DFT results

Σ = 5 (210) symmetric tilt boundary about [001] in fcc copper decorated with substitutional silicon, silicon at an areal density of one atom per 0.14 nm² of interface, tensile loading normal to the interface at 0 K, no transverse strain allowed, 30-site bicrystal with a minimum width of 3.6 Å and interfaces 12 Å apart by RPBE (remark: not checked against measurements) => last normal stress before it first gives way 9.3 GPa